Simulation summary

crystal  space group  case  theory  remark  result
(110)-oriented tetragonal Ga4RhSc5 surface  P4/mmm  slab thickness = 9.3 Å  HSE06  -  electron work function 3.82 eV
tetragonal Lu2KCsP2O  I4mm  -  MACE-MPA-0 (machine-learned potential)  -  cell volume per atom 26.5 A^3/atom
rhombohedral AlGa3Ni3Pd  R3  neutral point defect Pd_Al, 32-atom cell, chemical potentials of the pure elements  r2SCAN  -  ΔEf 1.71 eV
trigonal In2V4CN  P-3m1  -  HSE06  -  DOS within ~0.2 eV of EF 0.479 states/eV per atom
Ti2Pt3Zn  C2/m  (100) surface, 8.2 Å film  LDA  doubtful: it includes the strain energy of another functional's geometry  surface energy per unit area 2.47 J/m2
cubic WO3  Pm-3m  point defect Ni_W, sublattice concentration 1/8  r2SCAN  -  lattice parameter along the a axis 3.782 angstrom; doped-site bond distance d_avg, averaged over the 6 nearest neighbours 1.896 angstrom; ΔV_atom/V_atom -1.116 %
rhombohedral B13C2  R-3m  point defect O_B (next to 5 B and 1 C), sublattice concentration 1/52  r2SCAN  -  DOS within ~0.4 eV of EF 0.125 states/eV per atom
monoclinic SnCu3Sb  P21/m  -  r2SCAN  -  cell volume per atom 17.0 A^3/atom
GdInO3  P63cm  Hf substituting for Gd (site 2 of 2), 1 in 6  PBEsol+SOC  doubtful  total spin moment ms of the cell 34.41 μB; highest spin moment of any atom 6.732 μB; magnitude of the largest atomic orbital magnetic moment 0.033 μB
Ba2AgO4  I4/mmm  -  SevenNet-l3i5 (machine-learned potential)  -  bulk elastic modulus 76 GPa
orthorhombic Zn3PtBa  Cmc21  -  PBEsol  -  lowest zone-center optical phonon frequency (negative if imaginary) 34.84 cm^-1
RuNi4Al5  P4/mmm  (110) surface, 6.2 Å film  PBEsol  -  surface energy per unit area 1.92 J/m2